First-principles data

Ti2Si in #189, (10-10)-oriented surface, 5.9 Å thick film | DFT (PBEsol) | density of states within about 0.2 eV of the Fermi energy: 1.619 states/eV per atom
HfOsAs in #189, (10-10)-oriented surface, 16.9 Å thick film | r2SCAN meta-GGA | density of states within about 0.2 eV of the Fermi energy: 0.461 states/eV per atom
Ti2PtSi2 in #127, (100)-oriented surface, 9.3 Å thick film | HSE06 hybrid DFT | density of states within about 0.2 eV of the Fermi energy: 0.476 states/eV per atom
TiAu2 in #139 | r2SCAN+D3(BJ)-ATM | density of states within about 0.2 eV of the Fermi energy: 0.449 states/eV per atom | average vF: 3.352 10⁵ m/s | spin polarization near the Fermi level: 44.38 % | maximum local spin moment: 0.477 μB
Pd8Zn2As in #71, (001)-oriented surface, 13.2 Å thick film | HSE06 hybrid DFT | density of states within about 0.2 eV of the Fermi energy: 0.260 states/eV per atom
LaPd5Ag2 in #139, (100)-oriented surface, 4.2 Å thick film | DFT (PBEsol) | density of states within about 0.2 eV of the Fermi energy: 0.469 states/eV per atom
NbTe2 in P63/mmc, sheet, 3 layers | rVV10 | density of states within about 0.2 eV of the Fermi energy: 0.760 states/eV per atom
Ti5Ru4Ga in #123, (110)-oriented surface, 8.7 Å thick film | DFT-LDA | density of states within about 0.2 eV of the Fermi energy: 0.791 states/eV per atom
TaMn2Si in Fm-3m, (110) surface, 8.2 Å film | optB86b-vdW | density of states within about 0.2 eV of the Fermi energy: 0.736 states/eV per atom | spin polarization near the Fermi level: -23.47 % | maximum local spin moment: 1.699 μB
Ti2Rh in I4/mmm | vdW-DF-C09 | density of states within about 0.2 eV of the Fermi energy: 0.502 states/eV per atom | average vF: 3.919 10⁵ m/s
Y6BS5 in #12, (100)-oriented surface, 9.4 Å thick film | HSE06 hybrid DFT | density of states within about 0.2 eV of the Fermi energy: 0.279 states/eV per atom
Ni2AuZn in #59, (100)-oriented surface, 10.6 Å thick film | GAM | density of states within about 0.2 eV of the Fermi energy: 0.926 states/eV per atom
Si3C in #63, (001)-oriented surface, 5.0 Å thick film | HSE06 hybrid DFT | density of states within about 0.2 eV of the Fermi energy: 0.308 states/eV per atom
HfCu2 in P6/mmm | vdW-DF3-opt2 | density of states within about 0.2 eV of the Fermi energy: 0.484 states/eV per atom | average vF: 4.525 10⁵ m/s
TaNiGa, (110) surface slab, film thickness ~12 Å | r2SCAN meta-GGA | density of states within about 0.2 eV of the Fermi energy: 0.572 states/eV per atom
Ca3Ga2Ge4 in #12, (010)-oriented surface, 8.2 Å thick film | DFT (PBEsol) (remark: doubtful: the cells may differ in a second way, such as a distortion that only some of them made, so their differences needn't come from the stated change) | density of states within about 0.2 eV of the Fermi energy: 0.339 states/eV per atom